Simulation summary

Within PBE, CaZrGa2Si2 (Imm2, orthorhombic) is found to have an average volume per atom of 19.1 Å^3/atom.

Within PBE, GaGe (P6_3/mmc, hexagonal) is found to have an average volume per atom of 20.3 Å^3/atom.

Within PBE+D3(BJ), ordered W0.5Mo0.5Te2 (P2_1/m, monoclinic) (+0.8% (001) biaxial strain) is found to have an average volume per atom of 24.7 Å^3/atom.

ZrPtSi2 (Pmc2_1, orthorhombic) (+2% strain applied along the [010] axis) was studied in PBEsol, where its average volume per atom equals 16.2 Å^3/atom.